First-principles data

Within GGA-PBE, the (100) surface of orthorhombic MnTa (Cmmm, #65) (film thickness 6.4 Å) is found to have a surface energy γ of 2.35 J m-2.

tetragonal CGeSi2 (P-4m2, #115) was studied in GGA-PBE, where its density of states within about 0.4 eV of the Fermi energy equals 0.199 states/eV per atom.

monoclinic O6SiTi2 (C2, #5) was studied in GGA-PBEsol, where its average distance from Si to its 4 nearest neighbors equals 1.630 angstrom and its average distance from Ti to its 4 nearest neighbors equals 1.805 angstrom.

The (11-20) surface of Ga2PAs (P3m1) (5.9 Å film) was studied in GGA-PBEsol, where its surface energy γ equals 0.72 J m-2.